First-principles data

Compound  Case  Theory  Remark  log10 of the Ru(0001)/Si2N2O uptake rate ratio at 150 °C  log10 of the Ru(0001)/Si2N2O uptake rate ratio at 250 °C  log10 of the Ru(0001)/Si2N2O uptake rate ratio at 350 °C
bare Ru(0001) versus amorphous Si2N2O with 1.7 NH2, 3.4 OH and 3.4 NH per nm²  initial uptake of bis(ethylcyclopentadienyl)ruthenium after the inhibitor aniline (100 Pa; a layer with a one-molecule gap in each cell wherever it stays), p_precursor = 10 Pa  transition-state theory on rev-vdW-DF2//r2SCAN+rVV10 (no better than guessing on published processes)  this method missed its lab check on sticking probabilities; first steps on ideal surfaces, not a film's selectivity; one patch of a glass that a learned potential made; the slab has a lower form; this approach missed its lab check on selectivity; uptake on Ru(0001) may be too high; uptake on Si2N2O may be too high  23.8  19.1  16.1